Simulation summary

Task: estimate the r2SCAN+rVV10 result for (CO2)(BF3)2 in P-1, triclinic.
Answer: heat of formation -2.56 eV/atom